First-principles data

When Mg3Y2O6 (R3m) is calculated with MACE-MPA-0 (machine-learned potential), the frequency of the lowest Γ-point optical mode (negative values denote imaginary frequencies) is 63.90 cm^-1.

When KNaAl2Ge2 (P4mm) is calculated with PBEsol, the frequency of the lowest Γ-point optical mode (negative values denote imaginary frequencies) is 63.78 cm^-1.

We ran SevenNet-l3i5 (machine-learned potential) on Cs1 K1 Na1 P1 (P-3m1) and found that its frequency of the lowest Γ-point optical mode (negative values denote imaginary frequencies) is 41.96 cm^-1.

We ran MACE-MPA-0+D3(BJ) (machine-learned potential) on C2H6Hg2O6S2 (C2/c) (at a pressure of 4.5 GPa) and found that its frequency of the lowest Γ-point optical mode (negative values denote imaginary frequencies) is 31.73 cm^-1.

When C28H22O2S4 (P21/c) (at 3 GPa) is calculated with r2SCAN+D3(BJ), the frequency of the lowest Γ-point optical mode (negative values denote imaginary frequencies) is 12.91 cm^-1.

When Ge1 Hf2 O8 Si1 (P-4m2) is calculated with PBEsol, the frequency of the lowest Γ-point optical mode (negative values denote imaginary frequencies) is 54.27 cm^-1, the mean electronic dielectric constant ε∞ is 4.046, the mean long-wavelength refractive index is 2.012 and the optical anisotropy Δn (ne − no) is 0.026.

When Ag1 Ca2 Ga1 S4 (Pmn21) is calculated with PET-MAD-S 1.6 (machine-learned potential), the frequency of the lowest Γ-point optical mode (negative values denote imaginary frequencies) is 23.77 cm^-1.

We ran PBEsol+D3(BJ) on CuTlTe2 (P-4m2) and found that its frequency of the lowest Γ-point optical mode (negative values denote imaginary frequencies) is 32.87 cm^-1.